DFT results

| Crystal | Space group | Case | Theory | Remark | Result | lab value |
|---|---|---|---|---|---|---|
| cubic perovskite strontium hafnate | - | - | WC | - | theoretical E<sub>gap</sub> 3.64 eV | band gap = 6.1 eV (cubic perovskite) |
| TaSi<sub>5</sub>C<sub>6</sub> | P3m1 | -1.6% biaxial strain in the (11-20) plane | GFN1-xTB (tight binding) | - | theoretical E<sub>gap</sub> 0.00 eV | - |
| HgBr<sub>2</sub> (mercuric bromide) | P4<sub>2</sub>/nmc | -3% biaxial strain in the (001) plane, other dimensions held | GW (G0W0@PBE) | - | theoretical lowest direct band-gap energy E<sub>dir</sub> 2.250 eV | unstrained HgBr2 (Cmc21): band gap = 3.6 eV |
| Cs<sub>2</sub>TaNbO<sub>6</sub> | Pmm2 | -2.4% biaxial strain in the (001) plane | DFT (PBE) | doubtful | reciprocal of the direction-averaged inverse hole effective mass 1.602 m_0 | - |
| TiNbAl<sub>2</sub> | Fm-3m | - | r2SCAN+rVV10 | - | DOS near E<sub>F</sub> (about ±0.2 eV) 0.854 states/eV per atom; mean magnitude of the group velocity on the Fermi surface 3.673 10⁵ m/s | - |
| PbLi<sub>6</sub>Sc | R-3m | - | DFT (PBE) | - | DOS near E<sub>F</sub> (about ±0.2 eV) 0.768 states/eV per atom; elastic stiffness constant C<sub>11</sub> 49.67 GPa; elastic stiffness constant C<sub>12</sub> 9.91 GPa; elastic stiffness constant C<sub>13</sub> 8.03 GPa; elastic stiffness constant C<sub>33</sub> 51.86 GPa; elastic stiffness constant C<sub>44</sub> 3.79 GPa | - |
| CdB<sub>2</sub>HfO<sub>6</sub> | R-3 | at 3 GPa | DFT (PBEsol) | - | volume change -2.082 % | - |
| TiSi (titanium monosilicide) | Cmmm | - | r2SCAN meta-GGA | - | atomic volume 14.4 Å³/atom | - |
| CuInSe<sub>2</sub> (copper indium diselenide) | P3m1 | - | PET-MAD-S 1.6 (machine-learned potential) | - | ΔE<sub>f</sub> -0.49 eV atom⁻¹ | CuInSe2 (I-42d): formation enthalpy = -200 kJ/mol |
| Fe<sub>2</sub>Co<sub>2</sub>N | P4/mmm | at 2.5 GPa | optB88-vdW | - | magnetic moment per atom 1.49 μ_B/atom | - |
| ZrTiSi4 | C2/m | +0.8% biaxial strain in the (100) plane | DFT (PBEsol) | - | length of lattice vector a 13.89 Å; unit cell dimension b 3.633 Å; cell length c 7.273 Å; theoretical density 4.551 g/cm³; average nearest-neighbour interatomic distance 2.526 Å; min. Si–1NN distance 2.359 Å | - |
| MnNiAg<sub>2</sub> | P4/mmm | - | DFT (PBE) | - | DOS near E<sub>F</sub> (about ±0.2 eV) 0.582 states/eV per atom; mean magnitude of the group velocity on the Fermi surface 3.742 10⁵ m/s; electron spin polarization in an energy window around E<sub>F</sub> -38.13 %; maximum local spin moment 3.906 Bohr magnetons | - |
| Al<sub>2</sub>S<sub>3</sub> (aluminium sulfide) | P6<sub>1</sub> | at 2 GPa | DFT-LDA | - | length of lattice vector a 6.335 Å; cell length c 16.65 Å; theoretical density 2.585 g/cm³; average nearest-neighbour interatomic distance 2.232 Å | Al2S3 (P61) at ambient pressure: density = 2.32 g/cm³ (single crystal); Al2S3 (hexagonal, P61) at ambient pressure: a = 6.42, c = 17.83 Å |
| Li<sub>2</sub>InHg | Fm-3m | at 2 GPa | PET-OMat-S (machine-learned potential) | - | Hill shear modulus 23.47 GPa; Young's modulus (Voigt–Reuss–Hill average) 59.50 GPa; elastic stiffness constant C<sub>11</sub> 58.15 GPa; elastic stiffness constant C<sub>12</sub> 34.88 GPa; elastic stiffness constant C<sub>44</sub> 37.43 GPa; VRH Poisson's ratio 0.267 | - |
| Al<sub>2</sub>PAs | P-4m2 | +3% shear strain between [100] and [001] | DFT (PBE) | - | lowest optical phonon frequency at Γ (imaginary shown as negative) 120.8 cm⁻¹; one-third of the trace of the high-frequency dielectric tensor 8.819; n<sub>∞</sub> (orientational average) 2.970 | - |
| TaNbC | P3m1 | P3m1 order with 10% unlike pairs | r2SCAN meta-GGA | doubtful: it includes the strain energy of another functional's geometry | ΔE<sub>f</sub> -0.67 eV atom⁻¹ | - |